Simulation summary

| Formula | Space group | Case | Functional | Remark | Surface energy [J/m²] | expt. |
|---|---|---|---|---|---|---|
| calcium diantimonide (CaSb2) | No. 63 | (100) face, slab thickness = 4.6 Å | PBEsol | - | 0.66 | - |
| (010)-oriented TiW surface | No. 65 | slab thickness = 11.3 Å | PBEsol | - | 2.67 | - |
| (010)-oriented PdNiGaAs surface | No. 31 | slab thickness = 16.9 Å | PBEsol | - | 1.50 | - |
| silicon(IV) oxide (SiO2) | No. 33 | (010) face, slab thickness = 10.6 Å | PBE | doubtful: it includes the strain energy of another functional's geometry | 1.87 | SiO2 (phase not stated): mean surface energy = 0.307 J/m² (silica) |